Simulation summary

tetragonal Be3SiAs2Se2 (P-4m2) was studied in HSE06, where its HSE06 conduction-band complexity factor equals 2.3, its HSE06 conduction-band effective mass in the light-mass direction equals 0.23 m_0, its me* (HSE06, heaviest direction) equals 4.81 m_0, its smallest HSE06 direct gap between the first and second conduction bands near the band edge equals 0.44 eV, its assured Fermi surface complexity factor for electrons from HSE06 equals 2.3 and its assured HSE06 electron DOS effective mass equals 0.59 m_0.
orthorhombic germanium(II) sulfide (Pnma) was studied in HSE06, where its HSE06 conduction-band complexity factor equals 2, its HSE06 conduction-band effective mass in the light-mass direction equals 0.17 m_0, its me* (HSE06, heaviest direction) equals 0.34 m_0, its smallest HSE06 direct gap between the first and second conduction bands near the band edge equals 0.00 eV, its assured Fermi surface complexity factor for electrons from HSE06 equals 2 and its assured HSE06 electron DOS effective mass equals 0.35 m_0.
Within HSE06, trigonal Al2Si7C7N2 (P3m1) is found to have a HSE06 conduction-band complexity factor of 4, a HSE06 conduction-band effective mass in the light-mass direction of 0.31 m_0, a me* (HSE06, heaviest direction) of 3.45 m_0, a smallest HSE06 direct gap between the first and second conduction bands near the band edge of 0.87 eV, an assured Fermi surface complexity factor for electrons from HSE06 of 4 and an assured HSE06 electron DOS effective mass of 1.12 m_0.
Within HSE06, hexagonal indium sesquiselenide (P6_3mc) is found to have a HSE06 conduction-band complexity factor of 7.2, a HSE06 conduction-band effective mass in the light-mass direction of 0.27 m_0, a me* (HSE06, heaviest direction) of 1.19 m_0, a smallest HSE06 direct gap between the first and second conduction bands near the band edge of 0.00 eV, an assured Fermi surface complexity factor for electrons from HSE06 of 7.2 and an assured HSE06 electron DOS effective mass of 1.34 m_0.
rhombohedral Ge2SeCl2 (R3m) was studied in HSE06, where its HSE06 conduction-band complexity factor equals 1.1, its HSE06 conduction-band effective mass in the light-mass direction equals 0.31 m_0, its me* (HSE06, heaviest direction) equals 1.10 m_0, its smallest HSE06 direct gap between the first and second conduction bands near the band edge equals 0.73 eV, its assured Fermi surface complexity factor for electrons from HSE06 equals 1.1 and its assured HSE06 electron DOS effective mass equals 0.44 m_0.
Si6As8Se3 (P3m1) was studied in HSE06, where its HSE06 conduction-band complexity factor equals 1.3, its HSE06 conduction-band effective mass in the light-mass direction equals 0.27 m_0, its me* (HSE06, heaviest direction) equals 0.87 m_0, its smallest HSE06 direct gap between the first and second conduction bands near the band edge equals 0.46 eV, its assured Fermi surface complexity factor for electrons from HSE06 equals 1.3 and its assured HSE06 electron DOS effective mass equals 0.41 m_0.
Within HSE06, spinel In5AgS8 is found to have a HSE06 conduction-band complexity factor of 0.9, a HSE06 conduction-band effective mass in the light-mass direction of 0.14 m_0, a me* (HSE06, heaviest direction) of 0.14 m_0, a smallest HSE06 direct gap between the first and second conduction bands near the band edge of 1.26 eV, an assured Fermi surface complexity factor for electrons from HSE06 of 0.9 and an assured HSE06 electron DOS effective mass of 0.14 m_0.
rhombohedral AlSiS (R-3m) was studied in HSE06, where its HSE06 conduction-band complexity factor equals 4.9, its HSE06 conduction-band effective mass in the light-mass direction equals 0.53 m_0, its me* (HSE06, heaviest direction) equals 0.77 m_0, its smallest HSE06 direct gap between the first and second conduction bands near the band edge equals 0.32 eV, its assured Fermi surface complexity factor for electrons from HSE06 equals 4.9 and its assured HSE06 electron DOS effective mass equals 1.69 m_0.
Within HSE06, zinc-blende ZnSe (F-43m) is found to have a HSE06 conduction-band complexity factor of 0.9, a HSE06 conduction-band effective mass in the light-mass direction of 0.14 m_0, a me* (HSE06, heaviest direction) of 0.14 m_0, an assured Fermi surface complexity factor for electrons from HSE06 of 0.9, an assured HSE06 electron DOS effective mass of 0.14 m_0 and a minimum vertical separation between the two lowest conduction bands near the CBM (HSE06, up to 5 eV) of 4.36 eV.
Within HSE06, Li2CaSnS4 (I-42m) is found to have a HSE06 conduction-band complexity factor of 0.9, a HSE06 conduction-band effective mass in the light-mass direction of 0.47 m_0, a me* (HSE06, heaviest direction) of 0.61 m_0, a smallest HSE06 direct gap between the first and second conduction bands near the band edge of 1.31 eV, an assured Fermi surface complexity factor for electrons from HSE06 of 0.9 and an assured HSE06 electron DOS effective mass of 0.50 m_0.
rhombohedral Zn2LuLiTe4 (R3m) was studied in HSE06, where its HSE06 conduction-band complexity factor equals 5.9, its HSE06 conduction-band effective mass in the light-mass direction equals 0.34 m_0, its me* (HSE06, heaviest direction) equals 2.63 m_0, its smallest HSE06 direct gap between the first and second conduction bands near the band edge equals 1.63 eV, its assured Fermi surface complexity factor for electrons from HSE06 equals 5.9 and its assured HSE06 electron DOS effective mass equals 1.56 m_0.
Within HSE06, triclinic AsTeSe2 (P1) is found to have a HSE06 conduction-band complexity factor of 2.9, a HSE06 conduction-band effective mass in the light-mass direction of 0.11 m_0, a me* (HSE06, heaviest direction) of 1.70 m_0, a smallest HSE06 direct gap between the first and second conduction bands near the band edge of 0.44 eV, an assured Fermi surface complexity factor for electrons from HSE06 of 2.9 and an assured HSE06 electron DOS effective mass of 0.59 m_0.